Calculated properties

IrO2 (iridium dioxide), film with its surfaces parallel to the (001) planes, about 10 Å thick, with Si for the outermost Ir by DFT (PBE) -> electron work function 6.69 eV
MnP-type palladium monogermanide in #62, (001) facet, 9.5 Å film by r2SCAN meta-GGA (remark: doubtful: it includes the strain energy of another functional's geometry) -> surface energy per unit area 1.33 J/m2